DFT results

We ran DFT-HSE06 on a Si vacancy in hafnon (HfSiO4) (charge +2, spin 2, about Cs symmetry, nucleus: Hf with 8 O at 2.06 to 2.30 Å, 4.68 Å from the atom with the most spin) (remark: a lower, rearranged state exists; the state is in doubt; the isotropic part lacks core polarization) and found that its smallest-magnitude principal value of the ¹⁷⁷Hf hyperfine tensor is -7.21 MHz, its hafnium-177 hyperfine interaction tensor eigenvalue with the middle absolute value is -7.95 MHz and its largest-magnitude principal value of the ¹⁷⁷Hf hyperfine tensor is -8.09 MHz.

We ran DFT-HSE06 on La on Hf's site next to W on Hf's site in monoclinic HfO2 (space group P21/c) (charge +2, spin 1/2, about C1 symmetry, nucleus: Hf with 7 O at 2.01 to 2.56 Å, 2.56 Å from the atom with the most spin) (remark: the isotropic part lacks core polarization) and found that its smallest-magnitude principal value of the ¹⁷⁷Hf hyperfine tensor is -19.2 MHz, its hafnium-177 hyperfine interaction tensor eigenvalue with the middle absolute value is -19.8 MHz and its largest-magnitude principal value of the ¹⁷⁷Hf hyperfine tensor is -22.2 MHz.